DFT results

Calculations on the (010) surface of HfTiGe2 (Amm2) (3.8 Å film) with DFT (PBEsol) yield a surface energy of 1.89 J/m².